{"compound": "4H-silicon carbide", "system": "O–Al defect pair (O_i–Al_Si), 4H polytype, charge 0, spin 1/2, on the quasi-cubic site of Si, about Cs symmetry, nucleus: Si with 4 C at 1.87 to 1.89 Å, 4.48 Å from the atom with the most spin, mean of 2 alike", "method": "DD-PBE0 on HSE06 geometries", "net spin on the atom (in its Voronoi cell) [electrons]": 0.008}
{"compound": "diamond cubic silicon", "space_group": "Fd-3m, No. 227", "system": "Sn–vacancy pair (V_Si–Sn_Si), charge +1, spin 1/2, about C2h symmetry, nucleus: Si with 4 Si at 2.35 to 2.36 Å, 3.89 Å from the atom with the most spin, mean of 4 alike", "method": "HSE06", "remark": "sensitive to the k-mesh", "net spin on the atom (in its Voronoi cell) [electrons]": 0.020, "net s spin on the atom (in its PAW sphere) [electrons]": 0.001, "net p spin on the atom (in its PAW sphere) [electrons]": 0.009, "net d spin on the atom (in its PAW sphere) [electrons]": 0.001}
{"compound": "monoclinic hafnium oxide", "system": "Hf-site Co (Co_Hf), charge 0, spin 5/2, about C1 symmetry, nucleus: Co with 6 O at 1.85 to 2.14 Å, part of the defect and with the most spin", "method": "DD-PBE0 on HSE06 geometries", "remark": "a lower, rearranged state exists", "net spin on the atom (in its Voronoi cell) [electrons]": 3.179}
{"compound": "ordered Hf0.5Zr0.5O2", "space_group": "Pc, No. 7", "system": "Hf-site Sb (Sb_Hf), polar orthorhombic phase, Hf and Zr in alternate (001) planes, charge -2, spin 1/2, about C1 symmetry, nucleus: Zr with 7 O at 2.13 to 2.35 Å, with the most spin", "method": "PBEsol on HSE06 geometries", "remark": "this charge is never the stable one; a lower, rearranged state exists", "net spin on the atom (in its Voronoi cell) [electrons]": 0.244}
{"compound": "beta-silicon nitride", "system": "Ti interstitial defect (Ti_i), charge +2, spin 1, about S6 symmetry, nucleus: Ti with 6 N at 2.39 Å, part of the defect and with the most spin", "method": "DD-PBE0 on HSE06 geometries", "net spin on the atom (in its Voronoi cell) [electrons]": 1.764}
{"compound": "zinc-blende gallium phosphide", "space_group": "F-43m, No. 216", "system": "phosphorus–gallium divacancy (V_P–V_Ga), charge +2, spin 1, about Cs symmetry, nucleus: Ga with 4 P at 2.35 to 2.37 Å, 2.35 Å from the atom with the most spin", "method": "HSE06", "net spin on the atom (in its Voronoi cell) [electrons]": 0.006, "net s spin on the atom (in its PAW sphere) [electrons]": -0.003, "net p spin on the atom (in its PAW sphere) [electrons]": -0.003, "net d spin on the atom (in its PAW sphere) [electrons]": 0.008}
{"compound": "sinoite (disilicon dinitride oxide)", "system": "vacancy–F defect pair (V_N–F_O), charge +1, spin 1/2, about C1 symmetry, nucleus: Si with 1 O at 1.61 Å and 2 N at 1.70 to 1.73 Å, with the most spin", "method": "DD-PBE0 on HSE06 geometries", "remark": "this charge is never the stable one", "net spin on the atom (in its Voronoi cell) [electrons]": 0.251}
{"compound": "monoclinic zirconia", "system": "O vacancy (V_O), charge -1, spin 1/2, on the O site with 4 Zr at a mean 2.21 Å, about C1 symmetry, nucleus: Zr with 6 O at 2.11 to 2.22 Å, 3.31 Å from the atom with the most spin", "method": "HSE06", "net spin on the atom (in its Voronoi cell) [electrons]": 0.187, "net s spin on the atom (in its PAW sphere) [electrons]": 0.013, "net p spin on the atom (in its PAW sphere) [electrons]": 0.001, "net d spin on the atom (in its PAW sphere) [electrons]": 0.113, "net f spin on the atom (in its PAW sphere) [electrons]": 0.001}
{"compound": "zinc-blende Si0.5Ge0.5", "system": "H interstitial defect (H_i), an ordered alloy, charge 0, spin 1/2, about C3v symmetry, nucleus: Si with 1 H at 1.58 Å and 4 Ge at 2.39 to 2.75 Å, 2.75 Å from the atom with the most spin", "method": "DD-PBE0 on HSE06 geometries", "remark": "this charge is never the stable one; probably depends on the cell's size; sensitive to the k-mesh", "net spin on the atom (in its Voronoi cell) [electrons]": 0.027}
{"compound": "α-quartz silica", "space_group": "P3221, No. 154", "system": "Al–Al defect pair (Al_Si–Al_Si), charge -1, spin 1/2, about C1 symmetry, nucleus: Si with 4 O at 1.58 to 1.62 Å, 3.92 Å from the atom with the most spin", "method": "PBEsol on HSE06 geometries", "net spin on the atom (in its Voronoi cell) [electrons]": 0.001}
{"compound": "InGaZnO4", "space_group": "P2/m", "system": "Sn on Ga's site next to interstitial O, Ga and Zn ordered in rows, charge 0, spin 1/2, about C1 symmetry, nucleus: Sn with 6 O at 2.00 to 2.21 Å, part of the defect, 3.9 Å from the atom with the most spin", "method": "HSE06", "remark": "this charge is never the stable one", "net spin on the atom (in its Voronoi cell) [electrons]": 0.001, "net s spin on the atom (in its PAW sphere) [electrons]": -0.003, "net d spin on the atom (in its PAW sphere) [electrons]": 0.004, "net f spin on the atom (in its PAW sphere) [electrons]": 0.001}
{"compound": "ZB gallium arsenide", "system": "Ga-on-As antisite defect (Ga_As), charge -1, spin 1/2, about C3v symmetry, nucleus: Ga with 3 As at 2.45 to 2.46 Å and 1 Ga at 2.55 Å, 2.55 Å from the atom with the most spin", "method": "HSE06", "net spin on the atom (in its Voronoi cell) [electrons]": 0.233, "net s spin on the atom (in its PAW sphere) [electrons]": 0.038, "net p spin on the atom (in its PAW sphere) [electrons]": 0.167, "net d spin on the atom (in its PAW sphere) [electrons]": 0.011}
{"compound": "diamond (carbon)", "system": "As–vacancy pair (V_C–As_C), charge 0, spin 1/2, about C2h symmetry, nucleus: C with 4 C at 1.54 to 1.56 Å, 1.54 Å from the atom with the most spin, mean of 4 alike", "method": "r2SCAN on HSE06 geometries", "net spin on the atom (in its Voronoi cell) [electrons]": 0.000}
{"compound": "wurtzite GaN", "space_group": "P63mc", "system": "Fe on Ga's site next to a vacancy of N, charge +3, spin 5/2, about C3v symmetry, nucleus: Ga with 4 N at 1.91 to 2.00 Å and 1 Fe at 2.71 Å, 2.71 Å from the atom with the most spin, mean of 3 alike", "method": "PBEsol on HSE06 geometries", "net spin on the atom (in its Voronoi cell) [electrons]": 0.011}
{"compound": "rutile titanium dioxide", "system": "O-site F (F_O), charge 0, spin 1/2, about Cs symmetry, nucleus: O with 3 Ti at 1.90 to 2.04 Å, 2.04 Å from the atom with the most spin", "method": "r2SCAN on HSE06 geometries", "net spin on the atom (in its Voronoi cell) [electrons]": 0.009}